[transition-state theory on r²SCAN+rVV10] ZrSiO4 (amorphous), reaction Si-O + H2 → Si-H + H-O of one molecule with one Si-O bond, attack at Si with 4 O nearest neighbors, breaking a typical 1.65 Å bond to O, which has 1 Si and 2 Zr neighbors and bond angles of 98° and 139° with that bond (remark: not checked against measurements; a learned potential made the glass; includes the molecule's move from another atom, where it may react more easily; the attacked bond doesn't fully break; no tunnelling or back reaction): log10 of the prefactor in s⁻¹ (including the zero-point term, 25 °C) = 13.3, log10 of the prefactor in s⁻¹ (including the zero-point term, 400 °C) = 12.9, log10 of the prefactor in s⁻¹ (including the zero-point term, 900 °C) = 12.7
[harmonic transition-state theory on optB88-vdW//rev-vdW-DF2] the reaction HI* → H* + I* on Ru(0001) precovered with 2.9 PF3 per nm², 1.02 nm² cell (remark: the same calculation in rev-vdW-DF2 missed its lab check on clean surfaces' barriers; the saddle is mainly another motion than the bond's breaking): log10 of the forward rate constant in s⁻¹ (200 °C) = 12.5, log10 of the forward rate constant in s⁻¹ (300 °C) = 12.5, log10 of the forward rate constant in s⁻¹ (400 °C) = 12.6, log10 of the backward rate constant in s⁻¹ (300 °C, per site at unit coverages) = -5.0
[ωB97M-V/SMD//B3LYP-D4 with no outer waters] [Ge(C6H5O)(OH)4]- (solvent: water), trigonal bipyramidal, singlet, ligand bound by 1 phenolic O; ligand, in any protonation state: phenolate: HOMO energy = -8.109 eV, LUMO energy (may be a diffuse state) = 0.764 eV, continuum solvation energy = -264.8 kJ/mol, dipole moment (about the center of mass) = 6.35 D
[HSE06] rutile TiO2 (space group P42/mnm), Ga on Ti's site next to a vacancy of O, charge 0, spin 1/2, about C1 symmetry, nucleus: O with 3 Ti at 1.86 to 2.02 Å, 2.02 Å from the atom with the most spin (remark: the defect's images may have set the spin's place): isotropic ¹⁷O hyperfine coupling a = 6.35 MHz, axial ¹⁷O hyperfine coupling b (A∥ = a + 2b) = -2.90 MHz, net spin on the atom (in its Voronoi cell) = 0.014 electrons, net s spin on the atom (in its PAW sphere) = -0.001 electrons, net p spin on the atom (in its PAW sphere) = -0.009 electrons